Computed values

At the HSE12 level, Al2SSe2 (space group P-3m1) shows a calculated minimum direct band gap of 2.393 eV. At the mTASK level, trigonal SrBa2Te3 (space group P-3m1) (same cell size and shape as SrPb2Te3) shows a calculated minimum direct band gap of 3.267 eV. At the HSE06 hybrid DFT level, monoclinic HfZrSi2O8 (space group Pm) (same cell size and shape as HfZrTi2O8) shows a calculated minimum direct band gap of 5.184 eV. According to r²SCANh, monoclinic BaTeP2O8 (space group C2/m) has a calculated minimum direct band gap of 4.290 eV. At the r2SCAN meta-GGA level, orthorhombic CsAlTe2 (space group Immm) (P = 4 GPa) shows a calculated minimum direct band gap of 2.096 eV. According to r2SCAN meta-GGA, trigonal Ca3Cu2Cd2P4 (space group P-3m1) (same cell size and shape as Ca3Cu2Zn2P4) has a calculated minimum direct band gap of 0.957 eV. According to GGA-PBEsol, cubic Rb2LiAlH6 (space group Fm-3m) has a calculated minimum direct band gap of 2.734 eV. According to HSE06 hybrid DFT, tetragonal Pb3ZrTi2O9 (space group P4/mmm) (P = 1.5 GPa) has a calculated minimum direct band gap of 2.749 eV. At the HSE06 hybrid DFT level, rhombohedral CsBiSSe (space group R3m) ((0001) in-plane biaxial strain of +0.8%) shows a calculated minimum direct band gap of 2.190 eV, a m_h* (harmonic average over directions) of 0.840 mₑ, an energy relative to the unstrained structure of 0.864 meV/atom and an average in-plane stress (σ_xx + σ_yy)/2 (tensile > 0) of 0.530 GPa. According to evGW@r²SCAN, orthorhombic Mg2TlSbN4 (space group Pmn21) has a calculated minimum direct band gap of 1.680 eV. According to r²SCANh, tetragonal In2GeTe (space group I-42d) has a calculated minimum direct band gap of 0.570 eV. According to HSEsol, SnPt2Se6 (space group C2/m) has a calculated minimum direct band gap of 1.491 eV. According to GGA-PBEsol, HfZrSn2S8 (space group C2/m) (-2.4% biaxial strain in the (001) plane) has a calculated minimum direct band gap of 0.190 eV. At the HSE12 level, CsY2TlTe4 (space group P-6m2) (+2.4% biaxial strain in the (0001) plane, other dimensions held) shows a calculated minimum direct band gap of 2.883 eV. According to DD-r²SCANH, CaGa4O7 (space group C2/c) (+1.5% uniaxial strain along [010]) has a calculated minimum direct band gap of 5.851 eV. According to r²SCAN+D3(BJ), rhombohedral yttrium oxybromide (YOBr) (space group R-3m) (same cell size and shape as YOCl) has a calculated minimum direct band gap of 4.800 eV.